1. γ-polytype InSe (R3m) where Zn occupies 2% of the In sites, dopant density 3.4 × 10²⁰ cm⁻³, bulk van der Waals crystal, ordered neutral dopants on the site next to 3 Se and 1 In in the layer's lower half along z, lattice fixed at undoped-host r2SCAN+rVV10 values, 3m site, without spin-orbit coupling: r2SCAN on r2SCAN+rVV10 geometries (remark: not checked against measurements; another form is close in energy, and other methods may prefer it) Fermi level below the valence band edge (undoped host with as many holes in jellium) 0.239 eV
2. amorphous oxide of Ga and Zn in the atomic ratio 1:1, O atom (bonded to 2 Ga and 1 Zn at 1.83 to 2.05 Å) (the lower in coupling of 2 such), defect-free quenched configuration #5: LAK on r2SCAN geometries (remark: such values missed their lab check; a learned potential made the glass) quadrupole coupling C_Q of ¹⁷O 5.44 MHz
3. alpha-germanium, Si_Ge-Hᵢ associate, at the measured lattice, charge 0, spin 1/2, about C3v symmetry, nucleus: Si with 1 H at 1.59 Å and 3 Ge at 2.37 to 2.38 Å, part of the defect, 3.32 Å from the atom with the most spin: r2SCAN on HSE06 geometries (remark: this charge is never the stable one; probably depends on the cell's size) net spin on the atom (in its Voronoi cell) 0.141 electrons
4. the aqueous oxidation of the Ge-Si bond of Ge(SiH3)(OH)F-SiH3 (a cluster model of SiGe) by HO2⁻, 3 further explicit waters, etchant at 1 mol/L, multistep oxidation: ωB97M-V/C-PCM//B3LYP-D4 (remark: this method missed its lab check; the change with temperature is unreliable; ωB97M-V's barriers for Ge and SiGe are far above those from measured etch rates) log10 of the Eyring rate per bond in s⁻¹ (80 °C, 1 mol/L of etchant) 5.5
5. PbZr₀.₅Ti₀.₅O₃(001) thin-film capacitor (polar tetragonal P4mm phase) with Co-terminated CoAl(001) electrodes at zero bias (short circuit), 16 cation planes thick, ending in (Zr,Ti)O2 below and PbO above, ordered alloy, CsCl-type CoAl strained to fit the film, abrupt single-domain model: RPBE on r2SCAN+rVV10 geometries (remark: not checked against measurements; an energy is sensitive to spin) energy difference between the polarities (polarized up minus down) -0.32 J/m²
6. bare α-quartz SiO2(0001), closed by siloxane bridges, etch step (*O)SiF3 + Cl2(g) → *OCl + SiClF3(g) (Cl2 breaking the last Si-O back bond; once the site has reacted with 3 HF), 1.44 nm² cell: r2SCAN+rVV10 (remark: one edge is a state of the slab's back) calculated gap of the thin slab with its surface states (before the step) 6.24 eV, calculated gap of the thin slab with its surface states (at the transition state) 3.45 eV, calculated gap of the thin slab with its surface states (after the step, with any gaseous product gone) 4.05 eV
7. initially bare amorphous HfO₂ surface with O replaced by 2 F (0.8 per nm²), recoil ejection of F from the surface, F atom 0.57 Å below the topmost atom, with 2 F-Hf bonds to the surface, recoil along the outward surface normal, 1.19 nm² cell, 0 K: r2SCAN molecular dynamics (remark: not checked against measurements; the fragment may still share charge with the slab where its flight was stopped; a learned potential made the glass) outward kinetic energy left to the F once it has escaped (estimated after a recoil of 9.467 eV) 0.48 eV
8. Ce-doped ZnO (P63mc, 2.78% of Zn sites substituted, 1.2×10²¹ cm⁻³), periodic array of neutral dopants, at the undoped r2SCAN lattice, site symmetry m: DFT-r2SCAN (remark: not checked against measurements; another form is close in energy, and other methods may prefer it) mean nearest-neighbor distance of Ce 2.218 Å, shortest nearest-neighbor distance of Ce 2.205 Å, longest nearest-neighbor distance of Ce 2.250 Å, displacement of Ce from the lattice site 0.04 Å, magnetic moment per dopant 0.95 μB, mean nearest-neighbor distance of the replaced atom in the undoped host 1.973 Å
9. atomic Cl on the Si-terminated hexagonal MoSi2(10-11) surface, chlorine in the energetically favored site, area density 1.4 nm⁻²: rev-vdW-DF2 height of Cl above the clean surface's top atoms 1.11 Å, distance from Cl to the nearest Si 2.22 Å, distance from Cl to the nearest Mo 2.60 Å, Bader charge of Cl -0.69 e
10. aqueous SiH₂(OH)-SiH₃ + H2O reaction assisted by NH₃ (Si–Si cleavage in a cluster model of silicon), microsolvated by 3 extra waters, 1 mol/L etchant, associative route: ωB97M-V/SMD//B3LYP-D4 (remark: this method missed its lab check) Gibbs energy barrier at 25 °C (largest rise from the reactants or any minimum reached first) 53.4 kJ/mol, log10 of the Eyring rate per bond in s⁻¹ (25 °C, 1 mol/L of etchant) 3.4, log10 of the second-order Eyring rate constant per bond in L mol⁻¹ s⁻¹ (25 °C, dilute limit) 3.4
11. GaAlAs₂ in the P-4m2 structure with 6.25% substitution of Al by C (6.8×10²⁰ cm⁻³), periodically doped ordered alloy, neutral impurities, r2SCAN cell parameters from before doping: DFT-r2SCAN (remark: not checked against measurements) mean linear lattice strain if the cell were freed -0.440 %, lattice strain along c if the cell were freed -0.444 %, lattice strain perpendicular to c if the cell were freed -0.438 %, linear lattice strain per dopant density -6.44 Å³, calculated change in the band gap from the dopants' lattice strain alone 0.042 eV
12. Al-doped antipolar Pbca ZrO₂ (Al on 12.5% of cation sites, compensating vacancies on 3.12% of O sites) with the dopants filling adjacent cation planes normal to the polar-phase b axis one after another, Zr₂₈Al₄O₆₂ periodic cell, no epitaxial constraint, relaxed lattice: HSE06 on r2SCAN+rVV10 geometries (remark: not checked against measurements) calculated band gap (counting any defect levels) 5.16 eV
13. wurtzite gallium nitride, As_N-Cd_Ga associate, minimum-energy configuration at every charge state: DFT-HSE06 (remark: the pair may not be bound; not checked against measurements) relaxation volume (charge -1, Fermi level at the valence band top) 25.1 Å³, relaxation volume (charge -1, Fermi level at the conduction band bottom) 19.0 Å³, slope of the formation energy with tensile biaxial strain in the (001) plane (charge -1, Fermi level at the valence band top) -496 meV/%, slope of the formation energy with tensile strain under uniaxial stress along [100] (charge -1, Fermi level at the valence band top) -168 meV/%
14. zirconium trialuminide (ZrAl₃) (space group I4/mmm, tetragonal), D0₂₃, [100] uniaxial tensile stress, other stress components relaxed to zero: DFT-r2SCAN (remark: past the first instability in r2SCAN) stiffness of the softest long-wavelength acoustic wave (at 12.5% tensile strain) -0.1 GPa, stiffness of the softest long-wavelength acoustic wave (at 15% tensile strain) -30.3 GPa, stiffness of the softest long-wavelength acoustic wave (at 17.5% tensile strain) -26.0 GPa
15. perovskite BaZrO₃ with 1 Zn substituting for Zr and 1 O vacancy per 8 formula units, minimum-energy configuration among those sampled, fully optimized, Cm symmetry, a ≤ b ≤ c in pseudocubic notation: DFT (LDA) (remark: not checked against measurements; includes local shifts around the defects) mean polar displacement of Zr along a 0.005 Å, mean polar displacement of Zr along b 0.005 Å, mean polar displacement of Zr along c 0.047 Å
16. C₂H₅ abstraction from adsorbed Al(C2H5)2(Cp), giving Al(C2H5)(Cp)* + C₂H₅*, on Al/Ru-terminated RuAl(110): RPBE//rev-vdW-DF2 (remark: an adsorbate's ring lies on the surface, and has nearly left its metal; the top lies below the separated reactants or products) activation barrier from the adsorbed reactant -0.03 eV